Simulation summary

Si(100)-(2×1), with one OH and one H on each dimer, and every OH on the same side of the row, band of the O-H stretch of OH bonded to Si (one mode per cell) at the reacting site before the step O-H* + SiMe3(NMe2) → O-SiMe3* + HNMe2, 1.2 nm² cell / r²SCAN+rVV10 (remark: not checked against measurements; this method's intensities are noisy on Si and Ge, and weak ones by twofold or more) / IR band intensity per simulation cell (electric field along the surface normal) 17 km/mol
Q³ α-cristobalite SiO2(101) surface (4.9 SiOH nm⁻²), band of the O-H stretch of weakly hydrogen-bonded OH bonded to Si (3 modes per cell) at the reacting site before the step O-H* + Si(nPr)(OMe)3 → O-Si(nPr)(OMe)2* + MeOH, 1.6 nm² surface cell / PBEsol (remark: not checked against measurements; rough, from few k-points) / IIR per cell (in-plane, x + y) 1600 km/mol
NH2/NH-terminated β-Si3N4(0001) (6.0 NH2 nm⁻², 6.0 NH nm⁻²), band of the N-H stretch of hydrogen-bonded NH bonded to two Si (one mode per cell) at the reacting site after the step N-H* + SiH3(NiPr2) → N-SiH3* + HNiPr2, 1.5 nm² surface cell / rev-vdW-DF2 (remark: not checked against measurements; the product may have lower forms) / IR band intensity per simulation cell (electric field along the surface normal) 35 km/mol
hydroxylated α-Al2O3(0001), with 15.3 bridging OH per nm², band of the O-C stretch of CH3 bonded to O (the lower in wavenumber of 2 such; 2 modes per cell) at the reacting site after the step O-H* + Hf(OMe)4 → O-Hf(OMe)3* + MeOH, 1.4 nm² cell / PBEsol (remark: not checked against measurements; the product may have lower forms; rough, from few k-points) / IIR per cell (in-plane, x + y) 290 km/mol
bare Ru(0001), band of the rock of CH3 bonded to N (the highest in wavenumber of 3 such; one mode per cell) at the reacting site before the step NMe2* + H* → HNMe2 (earlier: HNMe2 dissociates at a bond to H), 1.0 nm² cell / r²SCAN+rVV10 (remark: not checked against measurements) / IR band intensity per simulation cell (electric field along the surface normal) 5.7 km/mol
amorphous Si2N2O with 1.7 NH2, 3.4 OH and 3.4 NH per nm², band of the Si-O stretch of OH bonded to Si (mixed with the motion of the slab's own bonds; the higher in wavenumber of 2 such; 3 modes per cell), 1.2 nm² cell / PBEsol (remark: not checked against measurements; one small patch, and a learned potential made the glass) / IR band intensity per simulation cell (electric field along the surface normal) 130 km/mol
hydroxyl-terminated monoclinic HfO2(-111) with 2.3 terminal and 2.3 bridged OH per nm², band of the antisymmetric Hf-O stretch of O bonded to three Hf (mixed with the skeletal bend at Hf bonded to Cl and six O; one mode per cell) at the reacting site after the step O-H* + HfCl4 → O-HfCl3* + HCl, 1.3 nm² surface cell / rev-vdW-DF2 (remark: not checked against measurements; the product may have lower forms) / IR band intensity per simulation cell (electric field along the surface normal) 82 km/mol